DFT results

| Compound | Case | Method | Remark | Result |
|---|---|---|---|---|
| amorphous 1:2:1 indium-gallium-zinc oxide | O atom (bonded to 1 In, 1 Ga and 2 Zn; 2.81 Å from the defect) at an O vacancy holding one H (charge +1; as H on metal; the missing O was bonded to 2 In and 1 Ga; nearest metals Ga at 1.9 Å, In at 2.3 Å, In at 2.3 Å, Zn at 3.0 Å and In at 3.7 Å) | LAK on r²SCAN geometries | such values missed their lab check; a learned potential made the glass | C_Q (e²qQ/h) of ¹⁷O 3.86 MHz |
| amorphous Ga-Zn oxide (Ga:Zn = 1:1) | O atom (bonded to 1 Ga and 2 Zn; 3.57 Å from the defect) at an O vacancy holding one H (charge +1; as H on metal; the missing O was bonded to 1 Ga and 3 Zn; nearest metals Zn at 1.9 Å, Zn at 1.9 Å, Ga at 2.0 Å, Zn at 2.4 Å and Zn at 3.7 Å) | HSE06 on r²SCAN geometries | such values missed their lab check; a learned potential made the glass | C_Q (e²qQ/h) of ¹⁷O 6.05 MHz |
| amorphous 3:2:1 indium-gallium-zinc oxide | O atom (bonded to 2 In and 1 Ga at 1.90 to 2.15 Å), defect-free, quenched sample 3 | r²SCAN with semicore states | such values missed their lab check; a learned potential made the glass | C_Q (e²qQ/h) of ¹⁷O 3.66 MHz |
| amorphous Ga-Zn oxide (Ga:Zn = 2:1) | O atom (bonded to 3 Ga at 1.82 to 2.00 Å), defect-free, quenched sample 8 | r²SCAN with semicore states | such values missed their lab check; a learned potential made the glass; the sign means little, as η is near 1 | C_Q (e²qQ/h) of ¹⁷O 4.74 MHz |
| amorphous 4:1:1 indium-gallium-zinc oxide | O atom (bonded to 2 In and 2 Ga; 2.45 Å from the defect) at an O vacancy with one H 4.1 Å away (charge -1; as H on metal; the missing O was bonded to 3 In and 1 Ga; the metals nearest to the vacant site are In at 1.6 Å, In at 1.7 Å, In at 2.5 Å, In at 3.3 Å and In at 3.4 Å) | LAK on r²SCAN geometries | such values missed their lab check; a learned potential made the glass; it may ionize in a larger cell; metals trap two of the electrons, and in HSE06 such forms are almost never as stable as charge +1 | C_Q (e²qQ/h) of ¹⁷O -2.09 MHz |
| amorphous ternary oxide containing gallium and zinc in a mole ratio of 5 to 1 | O atom (bonded to 3 Ga at 1.78 to 2.09 Å), defect-free, quenched sample 7 | LAK on r²SCAN geometries | such values missed their lab check; a learned potential made the glass | C_Q (e²qQ/h) of ¹⁷O 4.88 MHz |
| amorphous 1:4:1 indium-gallium-zinc oxide | O atom (bonded to 2 Ga and 1 Zn; 3.26 Å from the defect) at interstitial H (charge +1; as a hydroxyl; nearest metals Ga at 2.4 Å, In at 2.7 Å, Ga at 3.0 Å, Zn at 3.1 Å and Ga at 3.4 Å) | HSE06 on r²SCAN geometries | such values missed their lab check; a learned potential made the glass | C_Q (e²qQ/h) of ¹⁷O 4.92 MHz |
| amorphous ternary oxide containing indium and zinc in a mole ratio of 1 to 2 | O atom (bonded to 1 In and 3 Zn; 3.83 Å from the defect) at an O vacancy holding one H (charge +1; as H on metal; the missing O was bonded to 4 Zn; nearest metals Zn at 1.8 Å, Zn at 1.8 Å, Zn at 2.0 Å, Zn at 2.4 Å and Zn at 3.1 Å) | LAK on r²SCAN geometries | such values missed their lab check; a learned potential made the glass | C_Q (e²qQ/h) of ¹⁷O -1.62 MHz |
| amorphous 5:1:6 indium-gallium-zinc oxide | O atom (neighbours Zn at 1.95 Å (which has 4 O), Zn at 1.98 Å (4 O), In at 2.13 Å (5 O), Zn at 2.21 Å (4 O); 2.35 Å from the defect) at an O vacancy (charge +2; the missing O was bonded to 2 In and 2 Zn; nearest metals In at 2.2 Å, Zn at 2.5 Å, Zn at 2.5 Å, Zn at 2.9 Å and Zn at 3.2 Å) | r²SCAN | such values missed their lab check; a learned potential made the glass; includes a lasting rearrangement of the glass | C_Q (e²qQ/h) of ¹⁷O 2.07 MHz; EFG asymmetry parameter η 0.59 |
| amorphous In-Ga oxide (In:Ga = 2:1) | O atom (bonded to 4 In; 3.85 Å from the defect) at an O vacancy holding two H (charge 0; as two H on metals; the missing O was bonded to 1 In and 2 Ga; nearest metals Ga at 2.0 Å, Ga at 2.1 Å, In at 2.4 Å, In at 2.9 Å and Ga at 3.6 Å) | r²SCAN | such values missed their lab check; a learned potential made the glass; the sign means little, as η is near 1 | C_Q (e²qQ/h) of ¹⁷O 1.78 MHz; EFG asymmetry parameter η 0.94 |
| amorphous 2:1:3 indium-gallium-zinc oxide | O atom (bonded to 4 Zn at 1.96 to 2.03 Å), defect-free, quenched sample 4 | LAK on r²SCAN geometries | such values missed their lab check; a learned potential made the glass | C_Q (e²qQ/h) of ¹⁷O 3.40 MHz |
| InGaZnO4 with an amorphous structure | O atom (bonded to 2 In and 1 Ga; 3.51 Å from the defect) at an O vacancy with one H 2.1 Å away (charge -1; as H on metal; the missing O was bonded to 1 Ga and 2 Zn; the metals nearest to the vacant site are Zn at 1.4 Å, Ga at 1.6 Å, Zn at 2.8 Å, Zn at 3.4 Å and Zn at 3.6 Å) | HSE06 on r²SCAN geometries | such values missed their lab check; a learned potential made the glass; metals trap two of the electrons, and in HSE06 such forms are almost never as stable as charge +1 | C_Q (e²qQ/h) of ¹⁷O 5.59 MHz |
| amorphous 5:1:3 indium-gallium-zinc oxide | O atom (bonded to 2 In and 2 Zn; 3.04 Å from the defect) at interstitial H (charge +1; as a hydroxyl; nearest metals In at 2.6 Å, In at 2.6 Å, In at 2.7 Å, In at 2.7 Å and In at 2.8 Å) | HSE06 on r²SCAN geometries | such values missed their lab check; a learned potential made the glass | C_Q (e²qQ/h) of ¹⁷O 3.38 MHz |
| amorphous ternary oxide containing indium and gallium in a mole ratio of 1 to 2 | O atom (bonded to 1 In and 2 Ga; 2.85 Å from the defect) at interstitial H (charge +1; as a hydroxyl; nearest metals Ga at 2.5 Å, Ga at 2.6 Å, Ga at 2.8 Å, Ga at 2.9 Å and In at 3.1 Å) | r²SCAN | such values missed their lab check; a learned potential made the glass; includes a lasting rearrangement of the glass | C_Q (e²qQ/h) of ¹⁷O 3.41 MHz; EFG asymmetry parameter η 0.50 |
| amorphous ternary oxide containing indium and gallium in a mole ratio of 1 to 5 | O atom (bonded to 4 Ga at 1.88 to 2.17 Å), defect-free, quenched sample 5 | LAK on r²SCAN geometries | such values missed their lab check; a learned potential made the glass | C_Q (e²qQ/h) of ¹⁷O -1.89 MHz |
| amorphous 2:1:2 indium-gallium-zinc oxide | O atom (bonded to 2 In, 1 Ga and 1 Zn; 3.90 Å from the defect) at an O vacancy holding two H (charge +2; as one H on metal and a hydroxyl; the missing O was bonded to 2 In and 1 Zn; nearest metals In at 1.8 Å, Zn at 2.5 Å, Zn at 2.7 Å, In at 2.8 Å and Zn at 3.2 Å) | LAK on r²SCAN geometries | such values missed their lab check; a learned potential made the glass; the structure isn't a minimum in HSE06; includes a lasting rearrangement of the glass | C_Q (e²qQ/h) of ¹⁷O -1.37 MHz |
| amorphous Ga-Zn oxide (Ga:Zn = 1:5) | O atom (bonded to 3 Zn at 1.91 to 1.95 Å), defect-free, quenched sample 7 | LAK on r²SCAN geometries | such values missed their lab check; a learned potential made the glass | C_Q (e²qQ/h) of ¹⁷O 2.29 MHz |
| amorphous ternary oxide containing indium and zinc in a mole ratio of 2 to 1 | O atom (of a hydroxyl; neighbours Zn at 1.98 Å (which has 4 O), In at 2.21 Å (3 O); H at 0.980 Å; 0.98 Å from the defect) at interstitial H (charge -1; as a hydroxyl; nearest metals Zn at 2.4 Å, In at 2.5 Å, Zn at 2.6 Å, In at 2.8 Å and In at 3.1 Å) | r²SCAN | such values missed their lab check; a learned potential made the glass; metals trap two of the electrons, and in HSE06 such forms are almost never as stable as charge +1; includes a lasting rearrangement of the glass | C_Q (e²qQ/h) of ¹⁷O -5.46 MHz; EFG asymmetry parameter η 0.75 |
| amorphous 2:3:1 indium-gallium-zinc oxide | O atom (bonded to 2 In and 1 Ga at 2.09 Å), defect-free, quenched sample 4 | LAK on r²SCAN geometries | such values missed their lab check; a learned potential made the glass | C_Q (e²qQ/h) of ¹⁷O 3.94 MHz |
| amorphous 1:3:6 indium-gallium-zinc oxide | O atom (neighbours Zn at 1.93 Å (which has 4 O), Zn at 1.95 Å (4 O), Zn at 1.98 Å (3 O), Zn at 2.17 Å (5 O); 3.12 Å from the defect) at interstitial H (charge -1; as H on metal; nearest metals Zn at 1.6 Å, In at 2.2 Å, Zn at 2.6 Å, Ga at 2.7 Å and Ga at 3.1 Å) | HSE06 on r²SCAN geometries | such values missed their lab check; a learned potential made the glass; usually not the lowest form at this charge; includes a lasting rearrangement of the glass | C_Q (e²qQ/h) of ¹⁷O 2.10 MHz; EFG asymmetry parameter η 0.67 |
| amorphous ternary oxide containing indium and zinc in a mole ratio of 5 to 1 | O atom (bonded to 4 In at 2.16 to 2.45 Å), defect-free, quenched sample 3 | r²SCAN with semicore states | such values missed their lab check; a learned potential made the glass | C_Q (e²qQ/h) of ¹⁷O 3.35 MHz |
| amorphous ternary oxide containing gallium and zinc in a mole ratio of 1 to 2 | O atom (bonded to 1 Ga and 2 Zn; 3.68 Å from the defect) at an O vacancy (charge 0; the missing O was bonded to 1 Ga and 3 Zn; nearest metals Zn at 1.4 Å, Ga at 1.7 Å, Zn at 2.5 Å, Zn at 2.7 Å and Zn at 2.8 Å) | r²SCAN | such values missed their lab check; a learned potential made the glass | C_Q (e²qQ/h) of ¹⁷O 4.65 MHz; EFG asymmetry parameter η 0.36 |
| amorphous In-Ga-Zn oxide (In:Ga:Zn = 3:1:1) | O atom (bonded to 1 In, 1 Ga and 2 Zn; 4.00 Å from the defect) at an O vacancy (charge +2; the missing O was bonded to 2 In and 1 Ga; nearest metals Ga at 1.8 Å, In at 2.0 Å, In at 2.5 Å, In at 3.4 Å and Zn at 3.5 Å) | r²SCAN | such values missed their lab check; a learned potential made the glass; includes a lasting rearrangement of the glass | C_Q (e²qQ/h) of ¹⁷O -2.81 MHz; EFG asymmetry parameter η 0.41 |
| amorphous ternary oxide containing indium and zinc in a mole ratio of 1 to 5 | O atom (bonded to 4 Zn; 3.09 Å from the defect) at interstitial H (charge -1; as H on metal; nearest metals Zn at 1.6 Å, Zn at 1.7 Å, Zn at 2.9 Å, Zn at 3.2 Å and Zn at 3.2 Å) | HSE06 on r²SCAN geometries | such values missed their lab check; a learned potential made the glass; usually not the lowest form at this charge; includes a lasting rearrangement of the glass | C_Q (e²qQ/h) of ¹⁷O 2.91 MHz |